According to HSE03, YScAl2 (P4/mmm) (remark: doubtful: it includes the strain energy of another functional's geometry) has an energy of mixing from YAl and ScAl in the Pm-3m structure of 35.66 meV/atom.